{"compound": "γ-magnesium orthogermanate", "method": "r2SCAN+U", "incompressibility [GPa]": 177, "expt.": "bulk modulus 179 GPa (spinel, single crystal, 298 K, adiabatic)"}
{"compound": "Mg2Rh4GaGe", "space_group": "P4/mmm, #123", "method": "r²SCAN", "incompressibility [GPa]": 179}